First-principles data

shorted capacitor of wurtzite Al0.67Sc0.33N (0001) on Pt(111) and under Al(111), 8 cation planes thick, ordered alloy with zigzag chains of the rarer cation, fcc Pt and fcc Al strained to fit the film, abrupt single-domain model, polarized toward the top interface, planes counted from the interface that the polarization points away from by r2SCAN+rVV10 (remark: not checked against measurements) → out-of-plane polar cation-anion offset in cation plane 1 0.41 Å, out-of-plane polar cation-anion offset in cation plane 2 0.48 Å, out-of-plane polar cation-anion offset in cation plane 3 0.48 Å, out-of-plane polar cation-anion offset in cation plane 4 0.48 Å, out-of-plane polar cation-anion offset in cation plane 5 0.48 Å, out-of-plane polar cation-anion offset in cation plane 6 0.48 Å
NH₂/NH₃-terminated AlN(0001) (3:1 ratio, one ligand on every top Al), A = 1.00 nm² per surface cell by HSE06//r2SCAN+rVV10 (remark: the polar slab has an unscreened field) → highest occupied level of the slab's upper half (relative to vacuum) -5.81 eV, lowest unoccupied level of the slab's upper half (relative to vacuum) -0.76 eV
a-InGaZnO₄ (cooling rate 270 K/ps), Ga atom (bonded to 4 O; 3.73 Å from the defect) at interstitial H (charge -1; as a hydroxyl; nearest metals Ga at 2.4 Å, In at 2.5 Å, Zn at 2.5 Å, In at 2.8 Å and In at 2.8 Å) by r²SCAN (remark: such values missed their lab check; a learned potential made the glass; metals trap two of the electrons, and in HSE06 such forms are almost never as stable as charge +1; includes a lasting rearrangement of the glass) → quadrupole coupling C_Q of ⁷¹Ga -17.3 MHz, field-gradient asymmetry η 0.18
gas-phase dissociation IrCp(CNMe)⁺ → IrCp⁺ + CNMe, CNMe: methyl isocyanide by ωB97M-V//ωB97X-D3(BJ) (remark: not checked against measurements) → dissociation energy at 0 K 3.22 eV
amorphous phase of Al₂O₃, reaction Al-O + HF → Al-F + H-O of one molecule with one Al-O bond, for one 1.91 Å Al–O linkage taken as typical, its attacked Al having 5 bonds to O and its outgoing O bridging 4 Al at 91°, 92° and 156° to the linkage by r2SCAN+rVV10 (remark: this method missed its lab check on reaction energies; a learned potential made the glass; the search is unsure in glasses with a metal; the molecule splits at another bond first; the attacked bond doesn't fully break) → free energy of reaction (each gas at 1 bar, 25 °C) 0.69 eV, free energy of reaction (each gas at 1 bar, 400 °C) 1.29 eV, free energy of reaction (each gas at 1 bar, 900 °C) 2.06 eV
α-beryllium oxide, F_O defect, charge +1, atom: Be with 3 O at 1.59 to 1.60 Å and 1 F at 1.80 Å, 1.8 Å from the defect by r2SCAN ΔSCF (remark: such values missed their lab check, which had only other elements) → core-level Be 1s binding-energy shift (relative to the perfect crystal) 1.36 eV, initial-state part of the Be 1s shift (relative to the perfect crystal) 1.17 eV, final-state (screening) part of the Be 1s shift (relative to the perfect crystal) 0.19 eV
the reaction Mo(NH3)F6* → Mo(NH2)F6* + H* on Mo/N-terminated β-Mo2N(001) by rev-vdW-DF2 (remark: this method missed its lab check; the barrier may be too low, as DFT didn't follow the whole path) → activation barrier from the adsorbed reactant 1.77 eV
cassiterite (tin dioxide), N_O defect, charge 0, spin 1/2, about C2v symmetry, nucleus: O with 3 Sn at 2.05 to 2.08 Å, 3.21 Å from the atom with the most spin, mean of 2 alike by r2SCAN on HSE06 geometries (remark: in a test radical the isotropic part was over 25% off the all-electron value) → isotropic ¹⁷O hyperfine coupling a 2.42 MHz, axial ¹⁷O hyperfine coupling b (A∥ = a + 2b) 0.28 MHz
gas-phase dissociation V(OMe)2⁻ → V(OMe) + OCH3⁻ by ωB97M-V//ωB97X-D3(BJ) (remark: not checked against measurements) → dissociation energy at 0 K 3.63 eV
wurtzite GaN doped with 8.33% In on the cation sites, (0001) growth plane, +1% biaxial strain, disorder represented by a single quasi-random Ga₄₄In₄N₄₈ supercell by GGA-PBEsol (remark: the same calculation in r2SCAN+rVV10 missed its lab check) → optical permittivity perpendicular to c 6.17, optical permittivity along c 6.28
Ga(CH₃)₃ + CH₃OH → Ga(CH₃O)(CH₃)₂ + CH₄ (gas-phase protonolysis) by ωB97M-V//ωB97X-D3(BJ) → reaction enthalpy at 298 K -87.9 kJ/mol, Gibbs energy of reaction at 100 °C and 1 bar -80.0 kJ/mol, Gibbs energy of reaction at 200 °C and 1 bar -77.9 kJ/mol, Gibbs energy of reaction at 300 °C and 1 bar -75.6 kJ/mol, Gibbs energy of reaction at 400 °C and 1 bar -73.3 kJ/mol
the gas-phase ion-pair formation e⁻ + Ga(MeCp) → Ga⁺ + MeCp⁻ + e⁻ by B2GP-PLYP-D3(BJ)//ωB97X-D3(BJ) (remark: not checked against measurements) → thermochemical threshold energy at 0 K 7.93 eV
gas-phase reaction Ca(guan)2 → Ca(guan) + guan, guan: N,N'-diisopropyl-2-dimethylamidoguanidinato by ωB97M(2)//PBE0-D3(BJ) (remark: not checked against measurements) → bond dissociation enthalpy at 298 K 416.2 kJ/mol
sphalerite zinc selenide, Ge_Se defect by r²SCAN (remark: this charge state isn't settled) → Bader charge of the Ge atom (defect charge +1) -0.07 e, Bader charge of the Ge atom (defect charge 0) -0.32 e
gaseous Zr(OtBu)4, name: tetrakis(tert-butoxo)zirconium by ωB97M-V without VV10//ωB97X-D3(BJ) (remark: not checked against measurements) → mean static electronic polarizability 38.5 Å³
Ga_Sc in Al₃Sc(111) (Al/Sc-terminated, site depth 2.6 Å) by rev-vdW-DF2 (remark: this method missed its lab check on pure metals) → substitution energy (Ga taken from gaseous GaH3 minus 3/2 H2, Sc returned to solid Sc) 0.76 eV, segregation energy (from the like site 4.9 Å deep, negative if this site is favored) -0.51 eV